DFT results

* (2×2) phase of fcc-site O on Ir(111) at 1/4 ML coverage, Si atom (bonded to O and 3 C) of intact adsorbed SiMe3(OH), 0.98 nm⁻² coverage: r²SCAN+rVV10 bond distance R(Si–O) 1.71 Å, length of the shortest silicon–carbon bond 1.85 Å, largest bonded Si–C distance 1.86 Å, height along the surface normal, measured from the adsorbate-free slab's topmost heavy atom 2.5 Å
* theta-alumina in C2/m, gallium incorporated on the aluminum sublattice complexed with silicon incorporated on the aluminum sublattice, charge state -1, C1 symmetry: RPBE at r²SCAN's lattice smallest bond length r(Si–O) at the defect centre 1.660 Å